| compound | case | functional | remark | result |
|---|---|---|---|---|
| subsurface N interstitial in Cu(110) | 1.8 N atoms/nm², lowest-energy site 2.15–4.3 Å below the surface | rev-vdW-DF2 | this method missed its lab check on pure metals | N absorption energy E<sub>abs</sub> referenced to gas-phase NH<sub>3</sub> − 3/2 H<sub>2</sub> (negative values are exothermic) 2.77 eV; E − E(N on surface) 1.00 eV |
| subsurface interstitial B under the Si-terminated C49-TiSi2(021) surface | axes a < c < b, 1.2 B atoms/nm², most stable site 2.37 to 4.73 Å deep | RPBE on rescaled rev-vdW-DF2 geometries | the same calculation in rev-vdW-DF2 missed its lab check on pure metals; the real surface would probably be partly covered by its own adatoms; a host atom moved far off its site | B absorption energy E<sub>abs</sub> referenced to gas-phase BH<sub>3</sub> − 3/2 H<sub>2</sub> (negative values are exothermic) 0.47 eV; E − E(B on surface) 1.01 eV |